Computed values

In vacancy near the heterointerface of In₀.₅Ga₀.₅As grown pseudomorphically on InP(001), In₀.₅Ga₀.₅As side of interface 1, depth 2.2 Å, 4 As first neighbours by HSE06 hybrid DFT (remark: one site in one model; the defect moves or rebonds away from this site; not converged with the cell's size; this method missed its lab check) → effective correlation energy U (charge +1) 1.13 eV
N vacancy with added H and F near the interface of Si3N4 on the polar faces of GaN, 1.4 Å deep in GaN, interface 1, Ga-face (0001) GaN/Si₃N₄ by r2SCAN meta-GGA (remark: one site in one model; not checked against measurements) → binding energy (positive if bound) relative to a free H atom and a free F atom (charge +3 before and after) 9.81 eV, binding energy (positive if bound) relative to a free H atom and a free F atom (charge +2 before and after) 8.01 eV, binding energy (positive if bound) relative to a free H atom and a free F atom (charge +1 before and after) 6.72 eV, binding energy (positive if bound) relative to a free H atom and a free F atom (Fermi level at the VBM of GaN) 9.61 eV, binding energy (positive if bound) relative to a free H atom and a free F atom (Fermi level at mid-gap of GaN) 7.24 eV, binding energy (positive if bound) relative to a free H atom and a free F atom (Fermi level at the CBM of GaN) 6.72 eV
intermediate species in the vapor-phase ligand exchange of MoI₄ with BCl₃ producing MoClI₃ and BCl₂I, triplet state, old and new bonds both present by ωB97X-D3(BJ) → entropy at 298 K and 1 bar relative to the separated reactants -153.0 J/(mol K), total Hirshfeld charge on the first reactant's atoms 0.16 e, net spin population on the first reactant's atoms 1.94
a-Ga-Zn-O (cation ratio Ga:Zn = 1:1), Ga atom (bonded to 4 O at 1.83 to 1.89 Å) (the 3rd highest in coupling of 3 such), sample 7, generated by quenching, no defect introduced by LAK on r2SCAN geometries (remark: such values missed their lab check; a learned potential made the glass) → quadrupole coupling C_Q of ⁷¹Ga 14.8 MHz
amorphous InGaZnO4, O atom (bonded to 2 In and 2 Zn; 3.70 Å from the defect) at an O vacancy (charge +2; the missing O was bonded to 1 In and 2 Zn; nearest metals Zn at 2.0 Å, In at 2.2 Å, Zn at 2.4 Å, Ga at 2.7 Å and Ga at 2.7 Å) by r2SCAN meta-GGA (remark: such values missed their lab check; a learned potential made the glass) → quadrupole coupling C_Q of ¹⁷O 4.00 MHz, field-gradient asymmetry η 0.56
clean InP(110) surface, reaction Ga(CH3)3(g) → Ga(CH3)2* + CH3* (dissociative adsorption; Ga(CH3)2 goes to the P atom and CH3 to the In atom) at two top atoms that face each other across a trough (bare In and bare P), in-plane supercell area of 1.47 nm² by transition-state theory on rev-vdW-DF2//r2SCAN+rVV10 (remark: r2SCAN+rVV10 missed its lab check on barriers) → log10 of the rate constant of crossing the barrier in s⁻¹ (from the adsorbed state, 400 °C) 11.9, log10 of the rate constant of crossing the barrier in s⁻¹ (from the adsorbed state, 550 °C) 12.0, log10 of the rate constant of crossing the barrier in s⁻¹ (from the adsorbed state, 700 °C) 12.1
rhombohedral BaO₃Ti, P_O, chemical potentials referenced to the elemental phases by HSE06 hybrid DFT (remark: an unsure finite-size correction; not checked against measurements) → formation energy with Fermi level at valence band top (charge +7) -10.47 eV
zinc-blende GaAs (F-43m), As on Ga's site next to Te on As's site, charge 0, spin 1/2, about C3v symmetry, nucleus: As with 3 Ga at 2.44 to 2.45 Å and 1 As at 2.51 Å, 2.51 Å from the atom with the most spin, mean of 3 alike by HSE06 hybrid DFT (remark: the isotropic part lacks core polarization; in a test radical the isotropic part was over 25% off the all-electron value) → isotropic ⁷⁵As hyperfine coupling a 131 MHz, axial ⁷⁵As hyperfine coupling b (A∥ = a + 2b) 34.3 MHz
bare tetragonal SrTiO3(001), SrO-ended, ordered monolayer of the carboxylic acid C9H18O2 (R-COOH → RCOO* + H*, R = octyl, H* on a surface anion), 3.3 molecules per nm², 1 per cell by rev-vdW-DF2 → number of gauche bonds in the tails 0 per cell, mean number of bonds to the surface 4 per molecule, mean bond length from the molecule's O to the surface's Sr 2.68 Å
GaAlSb2 (P-4m2), W on Ga's site, an ordered alloy by DD-RSH-CAM → highest stable charge 1 e, lowest stable charge -1 e
a-In-Zn-O (cation ratio In:Zn = 1:2), O atom (neighbours Zn at 1.96 Å (which has 4 O), Zn at 2.09 Å (4 O), Zn at 2.10 Å (4 O), In at 2.21 Å (5 O); 3.03 Å from the defect) at an O vacancy (charge +2; the missing O was bonded to 4 Zn; nearest metals Zn at 2.0 Å, Zn at 2.4 Å, Zn at 2.8 Å, Zn at 2.8 Å and Zn at 3.1 Å) by HSE06 ΔSCF on r2SCAN geometries (remark: not checked against measurements; a learned potential made the glass; includes a lasting rearrangement of the glass; without the cell's charged background, about 0.2 eV higher per unit of positive charge) → core-level O 1s binding-energy shift (relative to its element's mean in the defect-free film) 0.32 eV
Al adatom overlayer on Rh(100), in-plane cell area 1.16 nm² by rev-vdW-DF2 → work function (6.9 per nm²) 3.99 eV, mean Bader charge per adsorbate (6.9 per nm²) 1.29 e, work function (8.6 per nm²) 3.93 eV, mean Bader charge per adsorbate (8.6 per nm²) 1.31 e, work function (10.3 per nm²) 4.17 eV, mean Bader charge per adsorbate (10.3 per nm²) 1.27 e
hydroxylated monoclinic HfO2(001), with 7.6 bridging OH per nm², then modified (OH replaced by F: 5.7 per nm²), recoil ejection of HfF from the surface, HfF (bridging ligands included) kicked normal to and out of the surface, 4 Hf-O, 1 Hf-F and 1 F-Hf bonds to the surface, Hf lying 1.16 Å below the top atom, 1.06 nm² lateral cell, 0 K by r2SCAN molecular dynamics (remark: not checked against measurements; may be off, as the trajectory didn't conserve energy well) → outward kinetic energy left to the HfF2O once it has escaped (estimated after a recoil of 16.4 eV) 0.36 eV
a-In-Ga-O (cation ratio In:Ga = 2:1), O atom (bonded to 1 In and 2 Ga at 1.85 to 2.09 Å), sample 3, generated by quenching, no defect introduced by LAK on r2SCAN geometries (remark: such values missed their lab check; a learned potential made the glass) → quadrupole coupling C_Q of ¹⁷O 5.63 MHz
4H-CSi, V_C–P_Si complex, Si at the h site, C at the k site, total moment 0 μB for q = +3 and 1 μB for q = +2, metastable geometry for q = +2 by r2SCAN + one-dimensional multiphonon theory with HSE06 coupling (remark: the pair isn't bound at some charges; the repulsion is overstated; such values missed their lab check badly, and real capture can be far faster) → direct multiphonon capture cross-section at 300 K (hole capture at charge +2) 1.6e-19 cm²
a-Ru₇₂Al₁₈C₁₀, melt-quench model by GGA-PBEsol (remark: some light atoms bonded to each other; a learned potential made the glass) → typical distance from C to the nearest C 3.30 Å, typical distance from C to the nearest Al 2.77 Å, typical distance from C to the nearest Ru 2.01 Å, typical distance from Al to the nearest Al 2.83 Å, typical distance from Al to the nearest Ru 2.49 Å, typical distance from Ru to the nearest Ru 2.53 Å
intergranular diffusion of Mg along the Σ5 (210)[001] symmetrical tilt boundary in fcc Ir by r2SCAN meta-GGA (remark: this method missed its lab check) → energy of the substitutional Mg above the most stable state of Mg there 0.00 eV, energy of the pair of substitutional Mg and a vacancy on Ir sites above the most stable state of Mg there 0.77 eV, energy of the Mg interstitial or interstitialcy above the most stable state of Mg there 1.79 eV
a-In-Zn-O (cation ratio In:Zn = 1:5), O atom (neighbours Zn at 1.89 Å (which has 4 O), Zn at 1.95 Å (4 O), Zn at 1.98 Å (4 O), Zn at 2.05 Å (4 O); 3.9 Å from the defect) at an O vacancy (charge +2; the missing O was bonded to 2 In and 2 Zn; nearest metals In at 2.2 Å, Zn at 2.2 Å, In at 2.4 Å, Zn at 2.5 Å and Zn at 3.2 Å), 1 eV line broadening, absolute energy scale set by the measured peak of ZnO by r2SCAN with half a core hole (remark: such values missed their lab check; a learned potential made the glass; the structure isn't a minimum in HSE06) → onset of the O K-edge absorption (where the cross-section reaches 0.25 Mb) 531.69 eV, centroid of the O K-edge absorption (over 528 to 548 eV) 538.94 eV, peak energy of the O K-edge absorption (1st of 2 peaks) 536.2 eV, peak energy of the O K-edge absorption (2nd of 2 peaks) 543.7 eV
layered hexagonal (held flat) AlN with In on 12.5% of the cation sites and La on 12.5% of the cation sites, stress-free, one quasi-random Al36In6La6N48 cell by GGA-PBEsol (remark: the same calculation in HSE06 missed its lab check) → computed band gap (counting any defect levels) 1.6 eV
MoO2 adsorbed on Si-terminated Mo3Si(110) precovered with 14.8 Si per nm², 1.35 nm² cell by optB88-vdW//rev-vdW-DF2 (remark: the same calculation in rev-vdW-DF2 missed its lab check on clean surfaces; the surface itself rearranges; a ligand has nearly left the adsorbed molecule; the layer has a lower arrangement that the search missed) → adsorption energy (negative if bound) -5.19 eV, change in adsorption energy from the clean surface (positive if weaker) 0.56 eV
an O vacancy near the interface of orthorhombic Hf0.5Zr0.5O2(100) on amorphous SiO2, 0.3 Å into the orthorhombic Hf0.5Zr0.5O2 from interface 2, total charge 0, reaction: the O vacancy + H2 → 2 H on its cations by r2SCAN meta-GGA (remark: one path at one site in one model; may include a change elsewhere in the stack; not checked against measurements) → energy of the initial state relative to the neutral site alone and H2 in the gas 0.01 eV, energy of the transition state relative to the neutral site alone and H2 in the gas 0.92 eV, energy of the final state relative to the neutral site alone and H2 in the gas -0.47 eV
[MnBr(H₂O)₅]⁺ dissolved in water, octahedrally coordinated, sextet spin state by ωB97M-V/SMD//B3LYP-D4 with no outer waters → Wiberg bond order from Mn to Br 0.31, lowest Wiberg bond order from Mn to water 0.13, highest Wiberg bond order from Mn to water 0.14
Ta at the Σ11 (332)[1-10] symmetric tilt grain boundary in fcc Cu, one solute atom per 1.20 nm² by r2SCAN meta-GGA (remark: not checked against measurements) → free-surface segregation energy from a substitutional site in bulk Cu (negative if bound) (solute left where the cleavage finds it) 0.33 eV
rutile SnO2 (P42/mnm), Y on Sn's site, charge 0, spin 1/2, about Cs symmetry, nucleus: Y with 6 O at 2.13 to 2.38 Å, part of the defect, 2.38 Å from the atom with the most spin by r2SCAN on HSE06 geometries → net spin on the atom (in its Voronoi cell) -0.007 electrons
isolated Mo adatom at a close-packed step edge of Au(100) by r2SCAN+rVV10 (remark: the adatom is metastable, as it's lower once it enters or rearranges the surface) → distance to the nearest Au atom (at the step's foot) 2.74 Å, Bader charge (at the step's foot) 0.83 e, magnitude of its Hirshfeld spin moment (at the step's foot) 3.70 μB
MgO (Fm3̄m, no. 225), Na_Mg–N_O complex, charge 0, spin 1, about C2v symmetry, nucleus: O with 6 Mg at 2.09 to 2.13 Å, 2.92 Å from the atom with the most spin, mean of 4 alike by HSE06 hybrid DFT → principal ¹⁷O hyperfine value (smallest in size) 0.56 MHz, principal ¹⁷O hyperfine value (middle in size) 0.59 MHz, principal ¹⁷O hyperfine value (largest in size) -9.18 MHz, core-polarization part of the isotropic ¹⁷O hyperfine coupling 2.47 MHz
tellurobismuthite (Bi₂Te₃), Ta_Bi by HSE06 hybrid DFT (remark: spin-orbit coupling matters here, and is left out; less sure for a partly filled d or f shell; a charge may not be stable; this method missed its lab check) → transition level above valence band (+2/+1) 0.54 eV, transition level below conduction band (+2/+1) 0.32 eV, transition level above valence band (+1/0) 0.75 eV, transition level below conduction band (+1/0) 0.12 eV
zinc blende GaP (F4̄3m, no. 216), Gaᵢ, total spin moment of 1 μB in the 0 charge state and 0 μB in the -1 charge state by r2SCAN meta-GGA (remark: one charge is never the lowest (negative U); such values missed their lab check) → emission width at 0 K (electron capture at charge 0) 0.15 eV, emission width at 0 K (hole capture at charge -1) 0.10 eV
2H-AlN, W_Al, total spin moment of 1 μB in the +2 charge state and 2 μB in the +1 charge state by r2SCAN meta-GGA (remark: this method missed its lab check) → transition level above valence band (+2/+1) 1.77 eV, transition level below conduction band (+2/+1) 3.14 eV
monoclinic As2Se3 (P21/c), Cr on As's site, on the 4e site with 3 Se neighbours at a mean 2.42 Å by HSE06 hybrid DFT (remark: a further charge may be stable; a charge may not be stable; this method missed its lab check) → highest stable charge 1 e
Fe_6 on ML 1T-HfS₂, unreacted on the surface by HSE06+D3(BJ)//r2SCAN+rVV10 (remark: the same calculation in r2SCAN+rVV10 missed its lab check; rests on an intact structure that is metastable against reacting with the surface; its magnetic state differs between methods; the flat form isn't level) → energy of the heaped or upright form less the flat-lying form -0.34 eV
wurtzite GaN with Sr on 12.5% of the cation sites and Hf on 12.5% of the cation sites, stress-free, one quasi-random Ga36Sr6Hf6N48 cell, lowest unconstrained path found for polarization reversal in 48 formula units by DFT-LDA (remark: not checked against measurements) → switching barrier 66.6 meV per formula unit